{"formula": "ordered CsK0.5Rb0.5Se3", "sg": "Cm", "xc": "MS0", "formation energy [eV atom⁻¹]": -0.94}